Calculated properties

Task: estimate the LDA result for Au2Ba4CuZn (No. 8) (remark: doubtful: it includes the strain energy of another functional's geometry).
Answer: energy of mixing from Ba4Au3Zn and Ba4Cu3Zn in the Pmm2 structure 0.161 meV/atom